Computed values

## clean (111)A surface of InP with 2×2 reconstruction, reaction Zn(CH3)2(g) → ZnCH3* + CH3* (dissociative adsorption; ZnCH3 goes to the P atom and CH3 to the In atom) at two bonded surface atoms (bare In and bare P), 1.80 nm² cell
rev-vdW-DF2//r²SCAN+rVV10 results
remark: r2SCAN+rVV10 missed its lab check on barriers
Ea from the adsorbed state: 0.19 eV
relative energy of the transition state (zero = separated reactants): -0.20 eV
reverse barrier: 1.25 eV
overall barrier height, largest energy difference between any state and a later, higher one: 0.19 eV